Computed values

rhodium adatom on the (311) face of fcc rhodium, bulk-truncated surface, enlarged supercell with 165 sites; RPBE (remark: the same calculation in r2SCAN missed its lab check); migration energy along [0-11]: 0.63 eV; migration barrier perpendicular to [0-11]: 1.33 eV
a-Al2O3 on a-Si3N4, Si atom (bonded to 4 N at 1.68 to 1.73 Å; 4.8 Å into the amorphous Si3N4 from the interface) in a stack; r2SCAN ΔSCF on HSE06 geometries (remark: atoms' shifts narrowly missed their lab check; one small model of the interface; the frozen core made Si's shifts 12% too large in test molecules); Si 2p CLS vs. mean BE inside a-Si3N4: -0.49 eV
one Ni adatom on a bare (001)-oriented surface of the tetragonal W2N polymorph with the β-Mo2N crystal structure; rev-vdW-DF2 (remark: the same calculation in r2SCAN+rVV10 missed its lab check on metal adatoms; the adatom is metastable, as it's lower once it enters or rearranges the surface; the program warned about an electronic state; the surface is metastable, as it has a lower form); adatom adsorption energy E_ads (gas-phase atom as zero, negative if bound): -4.703 eV
a shorted capacitor of polar (Pca21) Hf0.5Zr0.5O2 (001) between Ti-ended TiN(111) electrodes, 8 cation planes thick, ordered alloy, rock-salt TiN strained to fit the film, abrupt single-domain model, polarization counted from cubic fluorite, with 1/6 O removed for each outermost cation at its top interface; TASK on r2SCAN+rVV10 geometries (remark: not checked against measurements; a band edge is near the Fermi level in r2SCAN+rVV10, so carriers may spill into the film; such voltages were far off in lab checks, mostly with the wrong sign); top-minus-bottom electron barrier asymmetry at D = 0, expressed as a voltage: -0.19 V
clean (111) surface of copper, S atom (bonded to H and C, and to Cu of the surface) of intact adsorbed MeSH, adsorbate coverage of 1.14 per nm²; r2SCAN+rVV10; d(S–H): 1.35 Å; d(S–C): 1.82 Å; sulfur–copper bond distance to the surface: 2.31 Å; vertical distance above the highest heavy atom of the adsorbate-free surface: 2.4 Å
aqueous cleavage of the Zn-O bond of Zn(OH)(H2O)2-OSn(OH)3 (a cluster model of an oxide of In, Ga, Zn or Sn, such as IGZO or ITO) by acid hydrolysis with H3O⁺, hydrolysis reaction, 3 additional explicit waters, etchant concentration 1 mol/L; LC-ωPBE-D3(BJ)/SMD//B3LYP-D4 (remark: this method missed its lab check; includes the metal's uptake of water; the metal may hold too few waters; forms with a further bridge, which can be much lower, were left out); activation free energy ΔG‡ for breaking the Zn-O bond at 25 °C (referenced to infinitely separated reactants): -85.7 kJ/mol; Gibbs free energy change from the separated reactants to the product complex at 25 °C: -95.7 kJ/mol
Cd-substituted m-phase Hf0.5Zr0.5O2 (P21/c) with a Cd cation fraction of 3.12% and a compensating O-vacancy fraction of 1.56%, no applied stress, one SQS realization with cell contents Zr16Hf15CdO63; r2SCAN+rVV10; lattice parameter β of the monoclinic cell: 99.3 deg; V/N_cation: 34.80 Å3
amorphous SiO2 with 4.1 OH per nm², S atom (in C2H5S; bonded to C, and to Si of the surface) of the adsorbed product of the step OH* + EtSH → SEt* + H2O, coverage 0.69 per nm²; PBEsol ΔSCF on r2SCAN+rVV10 geometries (remark: not checked against measurements; one small patch, and a learned potential made the glass; the surface is metastable, as it has a lower form; the product may have lower forms); S 2p3/2 XPS chemical shift with respect to gaseous ethanethiol (S bonded to H and C): -0.83 eV